First-principles data

## methylated amorphous SiO2 (a model of SiOCH), with 2.8 Si-CH3 and 1.4 OH per nm², reaction Ru(dmbd)(CO)3 → Ru(dmbd)(CO)2* + CO (Ru(dmbd)(CO)3 = tricarbonyl(2,3-dimethylbutadiene)ruthenium) at a full inhibitor layer of (dimethylamino)trimethylsilane (bound by SiMe3(NMe2) + H* → SiC3H9* + C2H7N; 0.7 per nm²), 1.45 nm² cell, gas at 10 Pa
transition-state theory on ωB97M-V//r2SCAN+rVV10 results
remark: not checked against measurements; from a constrained structure, not a true saddle; one patch of a glass that a learned potential made; the slab may have a lower form; with estimated vibrations
Arrhenius activation energy of the reaction from the adsorbed state at 250 °C: 1.64 eV
base-10 logarithm of the unimolecular rate constant from the adsorbed state in s⁻¹ at 250 °C: -2.8
log10 of the reactive sticking probability at 250 °C: -15.9